Computed values

compound  space group  case  theory  remark  result
beta-Ga2O3  C2/m  K on Ga's site, on the Ga site with 6 O neighbours at a mean 2.00 Å, net spin 1 μB at charge -1 and 0 μB at charge -2  DD-r²SCAN + one-dimensional multiphonon theory with HSE06 coupling  one charge is never the lowest (negative U); such values missed their lab check badly, and real capture can be far faster  direct NMP electron capture cross section, 300 K, charge state -1 3.3e-24 cm²
Hf  P63/mmc  vacancy-trapped chlorine, Cl coordinated by 5 Hf  r2SCAN meta-GGA  -  shortest Cl-Hf interatomic distance 2.47 Å; Cl–vacancy distance (vacancy on the nearest ideal Hf site) 1.69 Å
reaction HfI4(g) + 1/2 H2(g) + NH3(g) → HfN(s) + 4 HI(g)  -  -  optB88-vdW//rev-vdW-DF2  this method missed its lab check, putting depositions too far uphill  electronic energy change of the reaction, ΔE 2.27 eV; reaction free energy at 200 °C with each gas at 1 bar 1.04 eV; reaction free energy at 300 °C with each gas at 1 bar 0.87 eV; reaction free energy at 400 °C with each gas at 1 bar 0.70 eV
α-Al2O3  R-3c  interstitial Ru, charge -1, spin 1/2, about C1 symmetry, nucleus: O with 3 Al at 1.80 to 1.97 Å, 2.77 Å from the atom with the most spin  HSE06 hybrid DFT  this charge is never the stable one  p-orbital spin population in the atom's PAW sphere 0.036 electrons
4H-SiC  -  vanadium incorporated on the Si sublattice next to an interstitial H atom, 4H polytype, charge 0, spin 1, on the quasi-cubic site of Si, about Cs symmetry, nucleus: C with 3 Si at 1.84 Å and 1 V at 1.97 Å, 1.97 Å from the atom with the most spin, mean of 2 alike  DD-PBE0 on HSE06 geometries  -  A_iso(¹³C) -10.2 MHz; axial component b of the carbon-13 hyperfine tensor (A∥ = a + 2b) 1.52 MHz; net unpaired spin inside the atomic Voronoi polyhedron 0.001 electrons
rupture of the Hf–N linkage of Hf(OH)3-NHHf(OH)3, a molecular model of the oxidised hafnium nitride surface, by the F⁻ anion in aqueous medium  -  extra explicit waters: 3, etchant: 1 M, path: new group binds to the metal first  ωB97M-V/SMD//B3LYP-D4  this method missed its lab check; the change with temperature is unreliable; the metal has fewer neighbors than in many solids, so may react far more easily than its film; the metal may hold too few waters; ωB97M-V's barriers on metals are below measured ones; forms with a further bridge, which can be much lower, were left out  Gibbs free energy barrier at 80 °C (largest rise from the reactants or any preceding minimum) 62.3 kJ/mol; log10 of the per-bond transition state theory rate in s⁻¹ at 80 °C in 1 M etchant 3.7
Al(MeCp)(CH3) adsorbed on Al-terminated D023-ZrAl3(110)  -  -  r²SCAN+rVV10//rev-vdW-DF2  the same calculation in rev-vdW-DF2 missed its lab check; some starts fell apart, so it may be short-lived  energy of formation from Al(s), CH4(g) and H2(g) 6.50 eV
AlN  -  Hf–Mg complex (Hf_Al–Mg_Al), lowest formation energy configuration for each q  HSE06 hybrid DFT  not checked against measurements  lowest principal elastic dipole moment at charge 0 (positive sign: defect expands the lattice) 10.1 eV; P2 (q = 0), elastic dipole tensor eigenvalue with P1 ≤ P2 ≤ P3 (positive for expansion) 19.0 eV; largest principal value of the elastic dipole tensor in charge state 0 (positive for lattice expansion) 20.3 eV
amorphous Ga-Zn oxide (Ga:Zn = 1:1)  -  O atom (bonded to 2 Ga and 1 Zn; 2.90 Å from the defect) at an O vacancy holding one H (charge +1; as H on metal; the missing O was bonded to 2 Ga and 1 Zn; nearest metals Ga at 1.8 Å, Ga at 2.7 Å, Zn at 3.0 Å, Zn at 3.5 Å and Ga at 3.6 Å)  HSE06 on r²SCAN geometries  such values missed their lab check; a learned potential made the glass  nuclear quadrupole coupling constant C_Q of ¹⁷O 5.75 MHz
polar o-phase Hf0.5Zr0.5O2 (Pca21, No. 29) with S at an anion-site fraction of 1.56%  -  zero external stress, single Hf16Zr16O63S SQS cell, concerted ferroelectric switching by O migration across the cation layers via Pbcm  r²SCAN+rVV10  -  anion switching displacement relative to the cations (mean) 0.662 Å; path-averaged Z* per anion -2.04 e
an N dangling bond (backed by two Si and one Ga) with O in place of the N near the interface of Si3N4 on the polar faces of Al0.25Ga0.75N  -  1.4 Å into the amorphous Si3N4 from interface 1, the metal face, (0001), of Al0.25Ga0.75N against Si3N4  HSE06 hybrid DFT  one site in one model  spin-only total magnetic moment of the supercell, charge state -1 1 Bohr magnetons; d(O–Si), shortest bond of the O atom, q = -1 1.638 Å; IAO partial charge on O (charge state -1) -0.85 e; maximum on-site spin moment from Hirshfeld partitioning, on Ga, charge state -1 0.38 Bohr magnetons
amorphous In-Ga-Zn oxide (In:Ga:Zn = 1:2:1)  -  Ga atom (bonded to 5 O; 3.52 Å from the defect) at an O vacancy holding one H (charge -1; as H on metal; the missing O was bonded to 1 In and 2 Zn; nearest metals Zn at 1.7 Å, Zn at 1.9 Å, In at 2.3 Å, Ga at 3.3 Å and Ga at 3.7 Å)  HSE06 on r²SCAN geometries  such values missed their lab check; a learned potential made the glass; metals trap two of the electrons, and in HSE06 such forms are almost never as stable as charge +1  C_Q(⁷¹Ga) 11.8 MHz
clean Ir(111)  -  band of the O-H stretch of OH bonded to two Ir (one mode per cell) at the reacting site before the step OH* → O* + H* (earlier: OH is adsorbed alone), 1.0 nm² per periodic cell  r²SCAN+rVV10  such values missed their lab check in r2SCAN+rVV10  vibrational frequency in the harmonic approximation 3641 cm⁻¹; ν_anh (Morse estimate) 3439 cm⁻¹; harmonic frequency with H replaced by D 2650 cm⁻¹
pyridine adsorbed on amorphous Si3N4 with 4.3 F and 4.3 NH per nm²  -  not dissociated, surface concentration 0.86E14 cm-2  r²SCAN+rVV10  one small patch, and a learned potential made the glass; the surface is metastable, as it has a lower form  net atoms-in-molecules (Bader) charge on the adsorbate 0.03 e; change in vacuum level on adsorption -1.30 eV
amorphous In-Ga-Zn oxide (In:Ga:Zn = 2:3:1)  -  O atom (bonded to 1 In and 2 Ga; 2.71 Å from the defect) at an O vacancy holding one H (charge +1; as H on metal; the missing O was bonded to 2 In and 1 Ga; nearest metals Ga at 1.9 Å, In at 1.9 Å, In at 2.5 Å, Ga at 2.9 Å and Zn at 3.0 Å)  HSE06 on r²SCAN geometries  such values missed their lab check; a learned potential made the glass  nuclear quadrupole coupling constant C_Q of ¹⁷O 6.21 MHz
acetic acid adsorbed on hydroxylated monoclinic ZrO2(001), with 7.5 bridging OH per nm²  -  coverage 0.93 per nm², reacted: split into C2H3O2 (on Zr) and H (on O), 1 O-H bond opened  rev-vdW-DF2//r²SCAN+rVV10  not checked against measurements; other products may be lower  reactive chemisorption energy, gas-phase reference (negative = exothermic) -1.39 eV
clean Co(0001)  -  ordered monolayer of the alcohol C10H5F17O (R-OH → RO* + ½ H2, R = 1H,1H,2H,2H-perfluorodecyl)  optB88-vdW on rev-vdW-DF2 geometries  not checked against measurements; a small difference, which magnifies errors  grafting energy per additional molecule between grafting densities of 2.72 and 3.17 nm⁻² (negative = favourable) -2.7 eV; grafting energy per additional molecule between grafting densities of 3.17 and 3.81 nm⁻² (negative = favourable) -1.9 eV
amorphous ternary oxide containing gallium and zinc in a mole ratio of 1 to 2  -  O atom (bonded to 1 Ga and 2 Zn; 3.73 Å from the defect) at an O vacancy (charge +2; the missing O was bonded to 1 Ga and 2 Zn; nearest metals Ga at 1.9 Å, Zn at 2.6 Å, Zn at 3.0 Å, Ga at 3.0 Å and Zn at 3.6 Å)  LAK on r²SCAN geometries  such values missed their lab check; a learned potential made the glass  nuclear quadrupole coupling constant C_Q of ¹⁷O 4.80 MHz
amorphous-phase AlF3  -  ligand transfer F* + AlH(CH3)2 → H* + AlF(CH3)2, which hands H to a top Al atom (originally bonded to 5 F), 1.39 nm² slab cell  HSE06-D3(BJ)//r²SCAN+rVV10  r2SCAN+rVV10 missed its lab check on barriers; a higher saddle may lie on the way; a more strongly bound state lies off this path; one site of one small amorphous model; the barrier may be largely the molecule's release from another site  highest overall barrier between any state and a later state, with the desorption step counted 1.75 eV
a shorted capacitor of wurtzite Al0.67Sc0.33N (0001) on Pt(111) and under W-ended WN(0001)  -  8 cation planes thick, ordered alloy with zigzag chains of the rarer cation, fcc Pt and NiAs-type WN strained to fit the film, abrupt single-domain model, at the bottom electrode  TASK on r²SCAN+rVV10 geometries  the same calculation in r2SCAN+rVV10 missed its lab check; includes any change in the interface's bonding  n-type SBH difference between polarization states (away from minus toward the electrode) -0.43 eV
amorphous InGaZnO_x (In/Ga/Zn molar ratio 2/1/2)  -  O atom (bonded to 1 In, 1 Ga and 2 Zn; 3.41 Å from the defect) at an O vacancy with one H 2.3 Å away (charge -1; as H on metal; the missing O was bonded to 2 In and 1 Zn; the metals nearest to the vacant site are In at 1.6 Å, In at 1.8 Å, Zn at 2.3 Å, Zn at 2.8 Å and Zn at 3.3 Å)  r2SCAN meta-GGA  such values missed their lab check; a learned potential made the glass; metals trap two of the electrons, and in HSE06 such forms are almost never as stable as charge +1  nuclear quadrupole coupling constant C_Q of ¹⁷O -1.68 MHz; electric field gradient asymmetry parameter 0.56
H3PO4 attack on an AlF2(H2O)-OAl(OH)2(H2O) cluster representing Al2O3 with Al–O bond rupture in aqueous medium  -  extra explicit waters: 3, etchant: 1 M, path: new group binds to the metal first  ωB97M-V/C-PCM//B3LYP-D4  this method missed its lab check; the change with temperature is unreliable; the metal has fewer neighbors than in many solids, so may react far more easily than its film; the metal may hold too few waters; ωB97M-V's barriers on metals are below measured ones; forms with a further bridge, which can be much lower, were left out  log10 of the per-bond transition state theory rate in s⁻¹ at 80 °C in 1 M etchant 7.2; log10 of the per-bond transition state theory rate in s⁻¹ at 160 °C in 1 M etchant 8.3
monoclinic HfO2  -  Cu incorporated on the Hf sublattice (Cu_Hf), spin-1/2 defect with net charge -2, Cu in an off-center position  r2SCAN meta-GGA  -  d(Cu–O) for the 4th closest O atom among the neighbours of Cu and of its initial site 2.10 Å; longitudinal spring constant between copper and its 4th nearest oxygen atom among the neighbors of its relaxed and initial positions 1.2 eV/Å²; d(Cu–O) for the 5th closest O atom among the neighbours of Cu and of its initial site 2.76 Å; longitudinal spring constant between copper and its 5th nearest oxygen atom among the neighbors of its relaxed and initial positions -0.9 eV/Å²; d(Cu–O) for the 6th closest O atom among the neighbours of Cu and of its initial site 2.81 Å; longitudinal spring constant between copper and its 6th nearest oxygen atom among the neighbors of its relaxed and initial positions -0.9 eV/Å²
the aqueous oxidation of the Si-Ge bond of SiH2-Ge on an edge of a ten-atom cage cut from silicon and capped with H, as on a (100) face, with Si elsewhere (a cluster model of SiGe) by peracetic acid  -  3 further explicit waters, etchant at 1 mol/L, one-step oxidation  ωB97M-V/C-PCM//B3LYP-D4  this method missed its lab check; a structure keeps a stray imaginary mode; ωB97M-V's barriers for Ge and SiGe are far above those from measured etch rates  Gibbs free energy barrier at 25 °C (largest rise from the reactants or any preceding minimum) 134.2 kJ/mol; log10 of the per-bond transition state theory rate in s⁻¹ at 25 °C in 1 M etchant -10.7